Calculated properties

## Ca2MnI6 (R-3)
BEEF-vdW results
magnetic moment: 0.6 Bohr magnetons per atom

## YAlTa2O8 (I-4)
DFT-PBEsol results
volume: 11 Å³ per atom

## LaYZn2Ga2 (P-3m1)
DFT (LDA) results
remark: doubtful: it includes the strain energy of another functional's geometry
ΔEf: -0.6 eV atom⁻¹

## NbWAu8 (P4/m)
DFT-r2SCAN results
near-Fermi-level density of states (DOS, window half-width ≈ 0.2 eV): 0.937 states/eV per atom

## ordered HfIrCoIn0.5Ga0.5 (P-4m2), -1% isotropic strain within the (001) plane
DFT-r2SCAN results
out-of-plane strain ε⊥ for the (001) orientation: 0.854 %

## CoPt3Ni4 (Imm2), +2% isotropic strain within the (100) plane
DFT-PBEsol results
near-Fermi-level density of states (DOS, window half-width ≈ 0.2 eV): 1.317 states/eV per atom
spin polarization ratio near the Fermi energy: -61.82 %
highest spin moment of any atom: 1.925 μB
strain energy: 7.838 meV per atom
direction-averaged in-plane stress σip (positive for tension): 4.982 GPa

## pyrochlore lanthanum zirconate, -1.2% isotropic strain within the (111) plane
DFT-r2SCAN results
remark: doubtful
harmonic mean of the directional hole effective masses: 0.830 m_e

## α-yttrium disilicate (P-1), uniaxial strain ε = +0.5% along [001]
DFT-PBEsol results
static εr: 14